DFT results

Task: estimate the HSE06 result for an interstitial hydrogen atom (H_{i}) in silicon (net spin 0 μB at charge +1 and 1 μB at charge 0) (remark: one charge is never the lowest (negative U)).
Answer: ε(1+/0) − Ev 0.95 eV and Ec − ε(1+/0) 0.19 eV
In experiments on Si (Fd-3m), the defect level below the conduction band is 0.16 eV (for H, donor, isolated interstitial hydrogen) and the defect level below the conduction band is 0.18 eV (single crystal, for H, donor, bond-centred interstitial H, approximate, DLTS and muon spin rotation).

Task: estimate the DD-r2SCAN result for N on S's site in zinc-blende ZnS [F-43m] (in its lowest form at each charge) (remark: not checked against measurements).
Answer: ε(0/1−) − Ev 0.58 eV, d(ET − EV)/dp, 0/-1 level -69 meV/GPa and pressure coefficient of EC − ε(0/-1) 131 meV/GPa

Q: What does HSE06 give for Be on Ga's site in β-Ga2O3 [C2/m] (on the 4i site with 4 O neighbours at a mean 1.85 Å) (remark: the carriers may be the host's own; a charge may not be stable; the host's gap may be too narrow; not checked against measurements)?
A: The ε(1+/0) − Ev is 0.97 eV and the Ec − ε(1+/0) is 3.26 eV.

Task: estimate the dielectric-dependent range-separated hybrid r2SCAN result for an extra S atom at an in-layer interstitial site of free-standing ML 2H-WS2 at 2% tensile biaxial strain (remark: the same atoms are lower as another defect; one charge is never the lowest in HSE06 (negative U); an unsure charge correction; such values missed their lab check).
Answer: ε(1−/2−) − Ev 2.49 eV, Ec − ε(1−/2−) -0.07 eV and vacuum-referenced (-1/-2) charge transition level -3.83 eV

Task: estimate the r2SCAN result for a vacancy of O next to a vacancy of O in HfZrO4 [Pc] (an ordered alloy, in its lowest form at each charge) (remark: its two charges lie on unlike sites or axes; not checked against measurements).
Answer: ε(2+/1+) − Ev 3.01 eV, d(ET − EV)/dp, +2/+1 level -6 meV/GPa and pressure coefficient of EC − ε(+2/+1) 19 meV/GPa

Task: estimate the HSE06 result for a substitutional copper impurity at the indium site (CuIn) in cubic indium oxide (in its lowest form at each charge) (remark: its two charges lie on unlike sites or axes; not checked against measurements).
Answer: ε(0/1−) − Ev 1.65 eV, d(ET − EV)/dp, 0/-1 level 36 meV/GPa and pressure coefficient of EC − ε(0/-1) 1 meV/GPa

Q: What does HISS give for a substitutional mercury impurity at the zirconium site (HgZr) in m-zirconia (net spin 1 μB at charge +1 and 0 μB at charge 0, in a metastable form at charge +1) (remark: this method missed its lab check)?
A: The ε(1+/0) − Ev is 1.34 eV and the Ec − ε(1+/0) is 4.80 eV.

Task: estimate the HSE06 result for a substitutional palladium impurity at the titanium site (PdTi) in rutile titanium dioxide [No. 136] (remark: less sure for a partly filled d or f shell; a charge may not be stable; a lower state may be missing; the host's gap is unsure).
Answer: ε(2−/4−) − Ev 3.17 eV and Ec − ε(2−/4−) 0.23 eV